RPBE on r²SCAN geometries gives a Sb atom occupying a Ni lattice site in orthorhombic NiSi (Pnma, no. 62) (remark: not checked against measurements) a dissolution energy of Sb with elemental bulk Sb and Ni as reference states of 4.78 eV. r²SCAN predicts that Bi on N's site in WN (Pm-3m) (rich limits set by the pure elements or spontaneous vacancies, ignoring other compounds) (remark: not checked against measurements) has a defect formation energy of dissolved Bi, W-rich chemical potentials, bulk Bi reference of 8.88 eV and a defect formation energy of dissolved Bi, N-rich chemical potentials, bulk Bi reference of 9.84 eV. PBEsol on r²SCAN geometries gives Fe interstitial in a-Al2O3 (net charge -1, Fermi energy at midgap, cell average over ground-state sites) (remark: not checked against measurements; a learned potential made the glass) a solution energy relative to bulk Fe of 5.09 eV and an E_sol vs. isolated Fe atom of -0.57 eV. PBEsol on r²SCAN geometries predicts that Mo interstitial in a-ZrO2 (q = 0, average of the lowest-energy sites of the cells) (remark: not checked against measurements; a learned potential made the glass; an electronic state is unsure; this method may prefer other sites) has a solution energy relative to bulk Mo of 2.70 eV and an E_sol vs. isolated Mo atom of -4.42 eV. PBEsol on rescaled r²SCAN geometries gives the bound S–vacancy pair, with the vacancy on the Ta site, in hexagonal TaN (P-62m, no. 189) (energetically most favorable Ta site, S adjacent to 1 Ta and 3 N, including the cost of creating the vacancy, H2S as S source with H2 as by-product, elemental Ta reference) (remark: not checked against measurements) a solution energy E_sol excluding zero-point energy of 5.13 eV and a solution energy with zero-point vibrational energy (ZPVE) evaluated at the r2SCAN level of 5.04 eV. PBEsol on r²SCAN geometries gives interstitial Ga in orthorhombic TiSi2 (Cmcm, no. 63) (remark: not checked against measurements; it pushes an atom of Si off its site) a solution energy of Ga relative to bulk Ga of 4.32 eV. r²SCAN+rVV10 predicts that one Kr atom in non-crystalline La2Si2O7 (lowest-energy site in one cell, centered 2.86 Å from the nearest atom of the pristine glass, shortest contact Kr–O 3.01 Å) (remark: not checked against measurements; a learned potential made the glass) has an E(host + dissolved gas) − E(host) − E(free gas) of -0.03 eV and a ΔZPE of dissolution of 0.02 eV. r²SCAN on r²SCAN+rVV10 geometries gives one H2 molecule in non-crystalline Ta3N5 (lowest-energy site in one cell, centered 2.43 Å from the nearest atom of the pristine glass, shortest contact H–N 2.11 Å) (remark: not checked against measurements; a learned potential made the glass; for the intact gas, which may also react with the glass) an E(host + dissolved gas) − E(host) − E(free gas) of 0.36 eV.